CuPt-ordered In2AsSb (R3m) / r2SCAN / formation energy: -0.3 eV per atom
tetragonal MnZn (P4/mmm) / r2SCAN / formation energy: -0.1 eV per atom
orthorhombic MgHf₄N₅ (Immm) / rev-vdW-DF2 (remark: doubtful: it includes the strain energy of another functional's geometry) / formation energy: -1.9 eV per atom
hexagonal MnNi₆Ga (P6̄m2) / PET-OMat-S (machine-learned potential) / formation energy: -0.2 eV per atom
trigonal Nb₄TiSe₈Te₂ (P3m1) / vdW-DF-C09 (remark: doubtful: it includes the strain energy of another functional's geometry) / formation energy: -0.9 eV per atom
orthorhombic POCl₃ (Pmn2₁) / LDA (remark: doubtful: it includes the strain energy of another functional's geometry) / formation energy: -1.3 eV per atom [expt.: POCl3 (phase not stated): formation enthalpy = -628.9 kJ/mol (298 K)]
trigonal Ag₂Cu₇Sn₃ (P3m1) / r2SCAN (remark: doubtful: it includes the strain energy of another functional's geometry) / formation energy: 0.1 eV per atom
orthorhombic ordered Sn₀.₂Ge₀.₈S (Immm) / HSE06 (remark: doubtful: it includes the strain energy of another functional's geometry) / formation energy: -0.1 eV per atom
trigonal HfZrSnSe₆ (P312) / TM (remark: doubtful: it includes the strain energy of another functional's geometry) / formation energy: -1.0 eV per atom
tetragonal Ru₃CoNiAl₅ (P4mm) / AM05 (remark: doubtful: it includes the strain energy of another functional's geometry) / formation energy: -0.6 eV per atom
Ti3Rh (Cmcm) / mBEEF / formation energy: -0.5 eV per atom
monoclinic Sc₆SiC (P2/m) / OFR2 (remark: doubtful: it includes the strain energy of another functional's geometry) / formation energy: -0.2 eV per atom